Simulation summary

| crystal | symmetry | system | theory | theoretical band gap [eV] |
|---|---|---|---|---|
| HfZrS<sub>4</sub> | P2/m | -3% [010] uniaxial strain, lateral dimensions fixed | optB88-vdW | 0.74 |